1. Ga2O3 with an amorphous structure, Ga atom (bonded to 5 O; 2.67 Å from the defect) at interstitial H (charge -1; as a hydroxyl; nearest metals Ga at 2.4 Å, Ga at 2.6 Å, Ga at 2.6 Å, Ga at 2.7 Å and Ga at 2.8 Å): LAK on r²SCAN geometries (remark: such values missed their lab check; a learned potential made the glass; metals trap two of the electrons; includes a lasting rearrangement of the glass) quadrupole coupling C_Q of ⁷¹Ga -24.8 MHz
2. a-GaZnO (Ga:Zn = 5:1), Ga atom (bonded to 4 O at 1.82 to 1.86 Å), defect-free, melt-quenched sample 4: LAK on r²SCAN geometries (remark: such values missed their lab check; a learned potential made the glass) quadrupole coupling C_Q of ⁷¹Ga -13.0 MHz